Computed values

Compound & Symmetry & Method & Remark & Electron effective mass [mₑ] \\
\hline
C$_{6}$H$_{6}$AlIO$_{2}$ & P$\bar{1}$, triclinic & r²SCAN+D3(BJ) & doubtful & 4.32 \\